Calculated properties

(1 0 0)-oriented CoTi2S4 surface [C2/m, monoclinic], film thickness 16.4 Å | HSE06 hybrid DFT (remark: doubtful: it includes the strain energy of another functional's geometry) | surface energy γ: 1.64 J m⁻²
(1 0 0)-oriented ordered Rb0.5Li0.5Br surface [Immm, orthorhombic], film thickness 8.5 Å | DFT (PBEsol) | surface energy γ: 0.23 J m⁻²